Computed values

crystal	space group	functional	interband ε2 (3 eV)	interband ε2 (5 eV)
Al$_3$AgLa$_2$	Cm	r2SCAN	13	7.3
InHoTe$_2$	R$\bar{3}$m	r²SCAN+rVV10	24	12
Pt$_2$Rh$_2$Ru	Immm	r2SCAN	14	4.2
PtLaCa$_2$Sr	P4/mmm	r2SCAN	5.6	3.5